Crystal  Symmetry  Functional  Volume [Å³/atom]
orthorhombic Y₄Ni₃Ge (yttrium nickel germanide)  Pmm2, No. 25  r2SCAN meta-GGA  20.9
rhombohedral C2 Mg1 O6 Sn1  R3̄, No. 148  optB86b-vdW  11.5
triclinic Rb₂PbO₂ (rubidium lead oxide)  P1̄, No. 2  r²SCAN+rVV10  24.5
monoclinic Tb₃Dy₂Te₆ (terbium dysprosium telluride)  C2/m, No. 12  r²SCAN+rVV10  30.9